First-principles data

SevenNet-0+D3(BJ) (machine-learned potential) run on PbMnBr₄ (P2/m) finished: isotropic shear modulus μ (Hill approximation) = 8.32 GPa, polycrystalline Young's modulus (Hill) = 21.38 GPa, polycrystalline Poisson's ratio ν (Hill average) = 0.285
r²SCAN+SOC run on Hf6C5O (C2/m), neutral Hf vacancy (site 1 of 2), 36-atom cell, from the pure elements (remark: doubtful: it includes the strain energy of another functional's geometry) finished: formation energy E_f = 6.5 eV
HSE run on Si₃GeSn₂ (P3m1), Sn-site Sb (SbSn) (site 1 of 4), sublattice concentration 1/12 finished: DOS near E_F (about ±0.4 eV) = 0.173 states/eV per atom
r²SCAN run on MnGaGe (P4/nmm), Mn-site Re (ReMn), sublattice concentration 1/8 finished: unit cell dimension a = 3.961 Å, c lattice constant = 5.910 Å, mean dopant-site bond length (CN = 12) = 2.705 Å, per-atom volume change ΔV/V_0 = -3.455 %
r²SCAN+SOC run on RhPtNiAl₃ (P4mm), neutral N interstitial (Nᵢ), 24-atom supercell, referenced to the pure elements finished: formation energy E_f = 1.1 eV
DFT-LDA run on LiAgScAlSe₄ (I-4) (remark: doubtful: it includes the strain energy of another functional's geometry) finished: formation energy per atom = -1.0 eV atom⁻¹
r²SCAN run on magnesium indium selenide (MgIn₂Se₄) (I-4), Se-site I (ISe), sublattice concentration 1/20 finished: unit cell dimension a = 5.900 Å, c lattice constant = 11.87 Å, mean dopant-site bond length (CN = 3) = 2.959 Å, per-atom volume change ΔV/V_0 = 2.165 %
DFT-LDA run on (010)-oriented MgCdS₂ surface (Pmc2₁), film thickness 14.1 Å (remark: doubtful: it includes the strain energy of another functional's geometry) finished: E_surf = 0.5 J m⁻²
GGA-PBEsol run on RuPdGa₂ (Fm-3m), neutral Ga antisite on the Pd site (GaPd), 32-site supercell finished: DOS near E_F (about ±0.4 eV) = 0.495 states/eV per atom
r²SCAN+D3(BJ) run on Hg₃InGa₂Te₃I₃ (P31m) finished: formation energy per atom = -0.5 eV atom⁻¹
GLLB-SC run on Sr2SI2 (C2/m) finished: theoretical band-gap energy = 5.4 eV
HSE run on (10-11)-oriented Ni₄Zn surface (R-3m), film thickness 6.5 Å (remark: doubtful: the cells may be in different spin or electronic states, so their differences needn't come from the stated change) finished: DOS near E_F (about ±0.2 eV) = 0.326 states/eV per atom, degree of spin polarisation around E_F = -24.07 %, highest spin moment of any atom = 1.110 μ_B